Computed values

| Crystal | Space group | Case | Theory | Remark | ¹⁴N A-tensor eigenvalue of smallest magnitude [MHz] | ¹⁴N principal hyperfine coupling constant (middle by magnitude) [MHz] | ¹⁴N HFC tensor principal value of greatest magnitude [MHz] | Core contribution to A$_{iso}$(¹⁴N) [MHz] |
|---|---|---|---|---|---|---|---|---|
| h-BN | P6$_3$/mmc, no. 194 | C$_\text{N}$–B$_\text{N}$ complex, at the measured lattice, charge 0, spin 1/2, about C1 symmetry, nucleus: N with 3 B at 1.47 to 1.48 Å, 2.76 Å from the atom with the most spin | HSE | - | 0.97 | 1.07 | 4.33 | -0.86 |
| wurtzite AlN | - | Si$_\text{Al}$–Ge$_\text{Al}$ complex, charge +1, spin 1/2, about Cs symmetry, nucleus: N with 1 Si at 1.72 Å, 2 Al at 1.89 Å and 1 Ge at 2.24 Å, 2.24 Å from the atom with the most spin | HSE | this charge is never the stable one | 87.5 | 87.6 | 118 | -8.91 |
| Si$_2$N$_2$O | Cmc2$_1$, no. 36 | N$_\text{O}$–B$_\text{Si}$ complex, charge +1, spin 1/2, about C1 symmetry, nucleus: N with 1 N at 1.53 Å and 3 Si at 1.77 to 1.83 Å, 1.53 Å from the atom with the most spin | HSE | - | 5.09 | -5.47 | -6.77 | -2.18 |
| wurtzite GaN | P6$_3$mc, no. 186 | W$_\text{Ga}$, charge +2, spin 1/2, about Cs symmetry, nucleus: N with 1 W at 1.94 Å and 3 Ga at 2.03 Å, 1.94 Å from the atom with the most spin | HSE | - | 2.62 | -5.17 | -5.67 | -1.19 |